Computed values

Ag2BiGeS4 (space group Pmn21); r2SCAN+rVV10; DOS(EF) (with SOC) 0.20 per eV per atom
rhombohedral YScAu4Ga2 intermetallic (space group R-3m); DFT-r2SCAN; DOS(EF) (with SOC) 0.44 per eV per atom
tetragonal La5Co2Pt intermetallic (space group I4/mcm); DFT-r2SCAN; DOS(EF) (with SOC) 0.81 per eV per atom; E_coh with spin-orbit coupling 4.49 eV per atom
cubic Sc3SnC (scandium tin carbide) (space group Pm-3m); DFT-r2SCAN; DOS(EF) (with SOC) 0.51 per eV per atom
cubic Au2PdIn intermetallic (space group F-43m); DFT-r2SCAN; DOS(EF) (with SOC) 0.32 per eV per atom
orthorhombic MgPd2Au5 intermetallic (space group Pbam); DFT-r2SCAN; DOS(EF) (with SOC) 0.24 per eV per atom
Hf3Fe8Ir (space group R3m); DFT-r2SCAN; DOS(EF) (with SOC) 0.65 per eV per atom; E_coh with spin-orbit coupling 5.37 eV per atom
hexagonal Hf2Mn3Ga intermetallic (space group P63/mmc); DFT-r2SCAN; DOS(EF) (with SOC) 0.75 per eV per atom
tetragonal Pt6ZnSb (platinum zinc antimonide) (space group P4/mmm); DFT-r2SCAN; DOS(EF) (with SOC) 0.44 per eV per atom
Hf3Co2In3 (space group P-62m); DFT-r2SCAN; DOS(EF) (with SOC) 0.46 per eV per atom
monoclinic CoSn6Sb (cobalt tin antimonide) (space group C2/m); DFT-r2SCAN; DOS(EF) (with SOC) 0.35 per eV per atom
monoclinic Ni5Pt7 intermetallic (space group Pm); DFT-r2SCAN; DOS(EF) (with SOC) 0.83 per eV per atom; E_coh with spin-orbit coupling 4.97 eV per atom